The (001) surface of NaCuZrTe3 (Pnma) (5.4 Å film) was studied in r²SCAN, where its ionization potential (IP) equals 4.81 eV. A film with its surfaces parallel to the (110) planes of Mg2Sc2MnS6 (thickness t ≈ 10 Å (ordered-cell indices), O substitution at the outermost S sites) was studied in HISS, where its ionization potential (IP) equals 5.08 eV.